Simulation summary

Within LAK on r2SCAN geometries, an O atom (bonded to 1 Ga and 3 Zn; 3.52 Å from the defect) at an O vacancy holding one H (charge -1; as H on metal; the missing O was bonded to 1 In and 2 Zn; nearest metals In at 1.7 Å, Zn at 1.8 Å, Zn at 1.9 Å, Zn at 2.5 Å and Zn at 3.2 Å) in low-density a-InGaZnO4 (ρ = 5.24 g/cm³) (remark: such values missed their lab check; a learned potential made the glass; metals trap two of the electrons, and in HSE06 such forms are almost never as stable as charge +1) is found to have a quadrupole coupling C_Q of ¹⁷O of -2.89 MHz.